{"formula": "m-HfO2", "case": "pair made of substitutional zirconium on the hafnium site and substitutional yttrium on the hafnium site, charge +1, spin 1, about C1 symmetry, nucleus: Hf with 7 O at 2.08 to 2.15 Å, 2.15 Å from the atom with the most spin", "xc": "DFT-HSE06", "remark": "the isotropic part lacks core polarization", "¹⁷⁷Hf A-tensor eigenvalue of smallest magnitude [MHz]": -20.6, "¹⁷⁷Hf A-tensor eigenvalue of intermediate magnitude [MHz]": -20.9, "¹⁷⁷Hf A-tensor eigenvalue of largest magnitude [MHz]": -21.3}